r2SCAN predicts that Ni_Cr (site 1 of 3) in TlCr5Se8 [P-1] (1-in-10 replacement) has a substitutional energy of 1.52 eV.
rVV10 predicts that V substituting for Zr in Zr2TiSe6 [P-3m1] (1 in 8) (remark: doubtful: the moment doesn't fit the electron count, so bands are partly filled on this k-mesh) has a DOS within ~0.4 eV of EF of 0.352 states/eV per atom, a near-EF spin polarization of 24.81 %, a M_tot per cell of 1.213 μ_B and a largest single-site spin moment (m_max) of 1.325 μ_B.
rev-vdW-DF2 gives ordered MoS0.5Te1.5 [Pm] a cell volume per atom of 23.9 A^3/atom.
AM05 predicts that Zn_Mg (site 5 of 5) in Mg15Co [P-6m2] (1-in-45 replacement) (remark: doubtful) has a DOS within ~0.4 eV of EF of 0.532 states/eV per atom and a M_tot per cell of 2.962 μ_B.
WC predicts that Sb_Se in a sheet of Mg2SeI2 (1-in-7 replacement) has a M_tot per cell of 1 μ_B and a largest single-site spin moment (m_max) of 0.515 μ_B.
PET-OMAD-S (machine-learned potential) predicts that the (001) surface plane of TiTaSn [I4/mmm] (21.9 Å thick layer) has a surface energy γ of 0.85 J/m^2.
PET-OMAD-S (machine-learned potential) gives RhZnSn [F-43m] a cell volume per atom of 18.4 A^3/atom.
PBEsol predicts that the (0001) surface plane of In2Se [P6_3/mmc] (16.9 Å thick layer) has an electron work function of 3.59 eV.
PBEsol gives a film with its surfaces parallel to the (100) planes of Pt4Ni4Ga (around 8 Å in thickness, indices relative to the ordered structure's axes) an electron work function of 4.94 eV.
PBEsol gives Sc5ZrN6 [C2/m] (remark: without LO-TO splitting) a highest optical phonon frequency at Γ of 632 1/cm.
HSE06+D3 gives a sheet of ZrSnS4 [Pmc21] (1 layer) a calculated band gap Eg of 1.20 eV.
rMS-RPBEl gives a neutral In vacancy (site 3 of 3) in In5AlAs6 [P-1] (36-atom cell, from the pure elements) (remark: doubtful: it includes the strain energy of another functional's geometry) an E_form of 1.26 eV.